Simulation summary

MgHf8 [I4/mmm] | DFT-r2SCAN | (ρλ)_max (worst transport axis) 29.3 ×10⁻¹⁶ Ω m²
CuMnSn₂Se₅ [Cmc2₁, #36] | DFT-r2SCAN | (ρλ)_max (worst transport axis) 69.5 ×10⁻¹⁶ Ω m² | spin polarization P of the electric current 39 %
Zn₂GaAl₆ [C2/m, #12] | DFT-r2SCAN | (ρλ)_max (worst transport axis) 8.19 ×10⁻¹⁶ Ω m²
CaMg₉Rh₂ [I4₁/amd, #141] | DFT-r2SCAN | (ρλ)_max (worst transport axis) 24.6 ×10⁻¹⁶ Ω m²
Mg₂Ag₅Ga₄ [P1̄, #2] | DFT-r2SCAN | (ρλ)_max (worst transport axis) 20.2 ×10⁻¹⁶ Ω m²
La₃Ga₂Si₃ [Cmcm, #63] | DFT-r2SCAN | (ρλ)_max (worst transport axis) 45.0 ×10⁻¹⁶ Ω m² | spin polarization P of the electric current -6 %
YbCuSi [P6₃/mmc, #194] | DFT-r2SCAN | (ρλ)_max (worst transport axis) 67.9 ×10⁻¹⁶ Ω m²
Zr₃AuZn₂ [P4/mmm, #123] | DFT-r2SCAN | (ρλ)_max (worst transport axis) 22.6 ×10⁻¹⁶ Ω m²
Lu₃Mn₃Ga₂Si [P6̄2m, #189] | DFT-r2SCAN | (ρλ)_max (worst transport axis) 133 ×10⁻¹⁶ Ω m²
NiGa3 [Pnma] | DFT-r2SCAN | (ρλ)_max (worst transport axis) 14.8 ×10⁻¹⁶ Ω m²
MgSi [P2₁/m, #11] | DFT-r2SCAN | (ρλ)_max (worst transport axis) 31.6 ×10⁻¹⁶ Ω m²
Ca₃Rh₂Zn [R3̄c, #167] | DFT-r2SCAN | (ρλ)_max (worst transport axis) 43.4 ×10⁻¹⁶ Ω m²
Au₅Al₂Bi [Immm, #71] | DFT-r2SCAN | (ρλ)_max (worst transport axis) 22.8 ×10⁻¹⁶ Ω m²
Fe₃Ir₄ [I4/mmm, #139] | DFT-r2SCAN | (ρλ)_max (worst transport axis) 20.2 ×10⁻¹⁶ Ω m² | spin polarization P of the electric current 3 %
HfRhPt₄ [C2/m, #12] | DFT-r2SCAN | (ρλ)_max (worst transport axis) 14.4 ×10⁻¹⁶ Ω m²
TaW [P1̄, #2] | DFT-r2SCAN | (ρλ)_max (worst transport axis) 10.1 ×10⁻¹⁶ Ω m²
Cu₂Zn₃ [P3̄m1, #164] | DFT-r2SCAN | (ρλ)_max (worst transport axis) 7.80 ×10⁻¹⁶ Ω m²
Sc₆BiP₂Te₃ [C2/m, #12] | DFT-r2SCAN | (ρλ)_max (worst transport axis) 71.3 ×10⁻¹⁶ Ω m²
BiScSe [P4/nmm] | r2SCAN+rVV10 | (ρλ)_max (worst transport axis) 134 ×10⁻¹⁶ Ω m²
Y₃MgRu [Fmmm, #69] | DFT-r2SCAN | (ρλ)_max (worst transport axis) 30.8 ×10⁻¹⁶ Ω m² | spin polarization P of the electric current -17 %
BaPd₅Ge₂ [Immm, #71] | DFT-r2SCAN | (ρλ)_max (worst transport axis) 22.5 ×10⁻¹⁶ Ω m²
SrPdIn₂Sn [I4mm, #107] | DFT-r2SCAN | (ρλ)_max (worst transport axis) 16.6 ×10⁻¹⁶ Ω m²
LuMnSi [Pnma, #62] | DFT-r2SCAN | (ρλ)_max (worst transport axis) 30.6 ×10⁻¹⁶ Ω m²
Ir₅ZnGa₄ [P4/mmm, #123] | DFT-r2SCAN | (ρλ)_max (worst transport axis) 25.5 ×10⁻¹⁶ Ω m²